Simulation summary

zircon-type hafnium silicate, interstitial iron (Fe_i)
functional: HSE06
remark: a lower state may be missing; this method missed its lab check on levels
emission FWHM at 300 K for hole capture in charge state +1: 0.69 eV

wurtzite gallium nitride, manganese substituting for gallium adjacent to fluorine substituting for nitrogen (Mn_Ga–F_N), ground-state structure at each charge state q
functional: HSE06
remark: not checked against measurements
V_rel (q = +2, E_F = VBM): 7.6 Å3
ΔV_rel (q = +2, E_F = E_C): 19.8 Å3
biaxial strain coefficient of the formation energy ((001) plane, tensile strain positive) in charge state +2, Fermi energy at the valence-band maximum: -265 meV/%
minimum ∂E_form/∂ε over orientations, uniaxial tension along [100] with lateral relaxation, charge state +2, Fermi level at E_v: -110 meV/%
formation energy change per unit tensile strain under [100] uniaxial stress, highest value over orientations, q = +2, E_F at the valence band maximum: -80 meV/%

an extra Ag atom in hydrogenated amorphous silicon carbide (SiC:H) with 42% H, charge -1, Fermi level at mid-gap, mean over cells' lowest sites
functional: HSE06 on r2SCAN geometries
remark: not checked against measurements; the glass is a bond-switching model
E_sol (ref. free Ag atom): -0.17 eV

2D SiTe (monolayer, SnS prototype), homogeneous polarization reversal with the lattice held fixed
functional: PBEsol
remark: not checked against measurements; the gap closes away from the polar form, so it's sensitive to the k-mesh
activation barrier for polarization switching: 16.05 meV per 4-atom cell

cubic yttrium oxide (No. 206), germanium substituting for yttrium (Ge_Y), charge 0, spin 1/2, on the Y site with 6 O at a mean 2.28 Å, about C3 symmetry, nucleus: Y with 6 O at 2.27 to 2.32 Å, 5.45 Å from the atom with the most spin, mean of 3 alike
functional: DD-PBE0 on HSE06 geometries
remark: this charge is never the stable one; the isotropic part lacks core polarization
isotropic part of the ⁸⁹Y hyperfine tensor: -0.81 MHz
anisotropic ⁸⁹Y hyperfine parameter b (A∥ = a + 2b): -0.04 MHz

reaction Ru(tmm)(CO)3* → Ru(tmm)(CO)2* + CO* on Al-terminated RuAl(100) precovered with 3.1 CH3CH(CH2)CH3 per nm², 1.61 nm² cell, tmm: trimethylenemethane
functional: harmonic transition-state theory on r2SCAN+rVV10//rev-vdW-DF2
remark: the same calculation in rev-vdW-DF2 missed its lab check on clean surfaces' barriers; any barrier to entering the layer is left out; may be too fast, as any rise to the separated fragments isn't counted
log10 of the reactive sticking coefficient at 300 °C, neglecting site blocking by the layer: -0.5

baddeleyite-type hafnium oxide, interstitial copper adjacent to yttrium substituting for hafnium (Cu_i–Y_Hf), charge -1, spin 1/2, about C1 symmetry, nucleus: O with 4 Hf at 2.10 to 2.32 Å, 2.88 Å from the atom with the most spin
functional: HSE06
remark: this charge is never the stable one
isotropic hyperfine interaction with the oxygen-17 nucleus: -15.9 MHz
uniaxial hyperfine constant b of the oxygen-17 nucleus (A∥ = a + 2b): -7.60 MHz
¹⁷O NQCC: -0.52 MHz
electric field gradient asymmetry parameter: 0.73
site spin magnetisation (Voronoi-cell integration): 0.068 electrons
l = 0 projected spin population in the atom's PAW sphere: 0.002 electrons

the reaction Rh(CH2CHCHCH)(Cp)* → Rh(Cp)* + CH2CHCHCH* on Rh(100)
functional: harmonic transition-state theory on rev-vdW-DF2
remark: this method missed its lab check on barriers; an adsorbate's ring lies on the surface, and has nearly left its metal; the barrier may be too low, as DFT didn't follow the whole path
log10 k_f(200 °C) in s⁻¹: 3.1
log10 k_f(300 °C) in s⁻¹: 5.0
log10 k_f(400 °C) in s⁻¹: 6.3

amorphous oxide with a metal composition of In:Ga:Zn = 2:1:3, Zn atom (bonded to 4 O; 2.37 Å from the defect) at interstitial H (charge -1; as a hydroxyl; nearest metals Zn at 2.3 Å, Zn at 2.4 Å, Zn at 2.5 Å, Zn at 2.6 Å and In at 2.8 Å)
functional: LAK on r2SCAN geometries
remark: such values missed their lab check; a learned potential made the glass; metals trap two of the electrons, and in HSE06 such forms are almost never as stable as charge +1; includes a lasting rearrangement of the glass
⁶⁷Zn quadrupole coupling constant (C_Q): 25.6 MHz

Mo (molybdenum) (No. 229), substitutional Ru-Cl pair (both on Mo sites), supercell size: 108 sites
functional: r2SCAN
remark: this method missed its lab check on indium's pairs in Cu and Ag
binding energy of the lowest-energy configuration found (positive = attractive): 0.377 eV

vapor-phase conversion of Si(OCH3)4 and Zn(C2H5)2 into Si(CH2CH3)(OCH3)3 and Zn(C2H5)(CH3O) by exchange of ligands
functional: ωB97X-D3(BJ)
Si–O interatomic distance for the bond that reacts in the first reactant: 1.63 Å
Mayer bond order of the reacting Si-O bond in the first reactant: 1.21
Hirshfeld atomic charge on silicon in reactant 1: 0.55 e
length of the zinc–carbon bond that reacts in the second reactant: 1.96 Å
Mayer's bond order for the reacting zinc-carbon bond in the second-listed reactant: 0.97
Hirshfeld atomic charge q(Zn) in the second reactant: 0.48 e

bare Pt(111) slab, C atom (in C2H5Al; bonded to 2 H, C and Al) of reacted AlEt3 (split into C2H5Al (on Pt) and 2 × C2H5 (on Pt)), 0.94 nm⁻² coverage
functional: RPBE ΔSCF on r2SCAN+rVV10 geometries
remark: not checked against measurements; other products may be lower
core-level C 1s binding-energy shift (relative to C bonded to 2 H, C and Al in gaseous AlEt3, after adding the adsorbate-free surface's work function): -0.37 eV

amorphous SiO2 with 4.1 OH per nm², etch step (*O)2SiCl2 + Cl2(g) → (*O)SiCl3 + *OCl (Cl2 breaking the Si-O back bond; once the site has reacted with 1 HCl), at the Si that starts bonded to O at 1.60, O at 1.61, Cl at 2.03 and Cl at 2.04 Å, whose 1.61 Å bond breaks, 1.45 nm² cell
functional: HSE06-D3(BJ)//r2SCAN+rVV10
remark: not checked against measurements; one patch of a glass that a learned potential made; one site of one small amorphous model; the surface is metastable, as it has a lower form
binding energy of the reactant to the surface (negative if bound): -0.47 eV
relative energy of the product (separated reactants = 0): 0.99 eV

SnO2 in the amorphous state, one N2 molecule, at one cell's bottleneck, in a ring of 6 Sn and 6 O atoms, centred 1.28 Å from the nearest atom of the undisturbed glass, closest contact N to O 2.17 Å
functional: rev-vdW-DF2 on r2SCAN+rVV10 geometries
remark: not checked against measurements; a learned potential made the glass; bonds of the glass change; for the intact gas, which may also react with the glass; a lower path may be missing
percolation barrier for permeation through the glass, measured from the free gas: 4.90 eV
migration barrier from the lowest-energy site to the highest saddle point on the most favorable path through the glass: 2.72 eV

amorphous oxide with a metal composition of In:Ga:Zn = 2:1:2, Zn atom (bonded to 5 O at 1.97 to 2.46 Å), non-defective cell, melt-quench realization 7
functional: r2SCAN with semicore states
remark: such values missed their lab check; a learned potential made the glass
⁶⁷Zn quadrupole coupling constant (C_Q): -19.0 MHz

β-silicon nitride, silicon antisite on the nitrogen site adjacent to hafnium substituting for silicon (Si_N–Hf_Si), charge 0, spin 1/2, on the N site with 3 Si at a mean 1.74 Å, about C1 symmetry, nucleus: Si with 3 N at 1.74 to 1.76 Å and 1 Si at 2.35 Å, 2.35 Å from the atom with the most spin
functional: r2SCAN on HSE06 geometries
site spin magnetisation (Voronoi-cell integration): 0.013 electrons